| compound | space group | case | functional | remark | smallest nearest-neighbour separation between aluminum atoms [Å] | smallest separation between any aluminum atom and its nearest cobalt neighbour [Å] | smallest nearest-neighbour separation between cobalt atoms [Å] |
|---|---|---|---|---|---|---|---|
| cobalt monoaluminide | Pm-3m | atomic site-swapping disorder, long-range order parameter 0.00, where 1 is ordered and 0 random, begun with parallel moments | DFT-PBEsol | the lattice partly rebuilt itself on relaxing; a cell changed shape, which a film might not allow | 2.45 | 2.24 | 2.24 |